Calculated properties

[DD-RSH-CAM] monoclinic ordered BaCaSi0.5Ge0.5Se4 [Pm], in the Ba2Ca2SiGeS8 lattice: calculated energy band gap = 2.92 eV
[evGW@r2SCAN] InGa2AlSb4 [P-42m]: calculated energy band gap = 0.92 eV
[r2SCAN+rVV10] orthorhombic NiYSe [Amm2]: calculated energy band gap = 0.00 eV
[v2-sregTM] trigonal PtPdTe3S [P3m1]: calculated energy band gap = 0.00 eV
[DFT (r2SCAN)] BaAuGe [P63/mmc]: calculated energy band gap = 0.00 eV
[HSE12s] hexagonal LaAg2Al3 [P6/mmm], in the LaPd2Al3 lattice: calculated energy band gap = 0.00 eV
[HISS+SOC] monoclinic ordered GeS0.2Se0.2Te0.6 [Cm], (001) plane strained biaxially by +1%: calculated energy band gap = 0.53 eV
[r2SCAN0+SOC] monoclinic Rb2KInI4 [P2/m]: calculated energy band gap = 4.46 eV
[evGW0@PBEsol] tetragonal TiSnO4 [I-4m2]: calculated energy band gap = 4.77 eV
[DFT (r2SCAN)] hexagonal CdZnSn [P63mc]: calculated energy band gap = 0.00 eV
[DFT (PBEsol)] orthorhombic Ga2B3As3Sb2 [Imm2]: calculated energy band gap = 0.00 eV
[HSEsol+SOC] monoclinic HfNiSi4 [C2/m]: calculated energy band gap = 0.00 eV
[hybrid DFT (HSE06)] Y3ScO6 [R-3]: calculated energy band gap = 6.22 eV
[DFT-LDA] monoclinic ordered Zn0.5Cd0.5P2 [Pc]: calculated energy band gap = 1.34 eV
[TPSSh] CuAuIn2Te4 [I-4]: calculated energy band gap = 0.36 eV
[hybrid DFT (HSE06)] rhombohedral Al7P2As3Sb2 [R3m], (10-10) plane strained biaxially by -3%: calculated energy band gap = 0.51 eV
[hybrid DFT (HSE06)] rhombohedral Pb2Hg2Zn3Te7 [R3m]: calculated energy band gap = 1.22 eV
[DFT (PBEsol)] orthorhombic CsNa2H2F [Immm]: calculated energy band gap = 2.71 eV
[WC] hexagonal GaN: calculated energy band gap = 1.87 eV [measured: band gap = 3.4 eV (hexagonal)]
[hybrid DFT (HSE06)] MgAlIn2 [I-4m2], +1.5% biaxial strain in the (001) plane: calculated energy band gap = 0.00 eV
[hybrid DFT (HSE06)] cubic TiRuAl2 [F-43m], under 8 GPa pressure: calculated energy band gap = 0.99 eV
[DFT (r2SCAN)] trigonal CaIr2O6 [P-31m]: calculated energy band gap = 0.00 eV
[hybrid DFT (HSE06)] tetragonal LuZrTi2P2 [I4mm], (001) plane strained biaxially by +1.5%: calculated energy band gap = 0.00 eV
[DFT-LDA] tetragonal IrAl [P4/mmm]: calculated energy band gap = 0.00 eV